Calculated properties

formula & symmetry & theory & CIELAB lightness L* & a* value & b* coordinate in CIELAB colour space & C*$_{ab}$ \\
\hline
Nb$_{3}$VC$_{2}$As$_{2}$ & P3m1, #156 & r²SCAN & 78 & 1 & 7 & 7 \\
Sc$_{4}$Pd$_{2}$AgGa & R-3m, #166 & r²SCAN & 66 & 7 & 6 & 9 \\
NiCuSn$_{2}$ & Pmma, #51 & r²SCAN & 82 & 2 & 1 & 3 \\
SrAg$_{2}$SnGe & I4mm, #107 & r²SCAN & 71 & -2 & -7 & 7 \\